Calculated properties

r²SCAN-D4/SMD//B3LYP-D4 with no outer waters and a literature proton hydration energy gives the aqueous half-reaction [Cu(C10H8N2)(H2O)4]²⁺ + e⁻ ⇌ [Cu(C10H8N2)(H2O)2]⁺ + 2 H2O (ligand, in any protonation state: 2,2′-bipyridine) (remark: the same calculation in ωB97M-V/SMD missed its lab check; the method's mean absolute error on like measurements is 0.26 V) an E° vs SHE of 0.13 V.
r²SCAN-D4//ωB97X-D3(BJ) gives gaseous VH(vinyl)3 (name: hydridotrivinylvanadium) (remark: not checked against measurements) an IP_vert of 6.80 eV, an ionization energy (adiabatic, cation rearranged) of 4.26 eV, an EA (vertical) of 0.56 eV, an adiabatic EA with rearrangement of the anion of 1.77 eV and a VDE (rearranged anion) of 2.27 eV.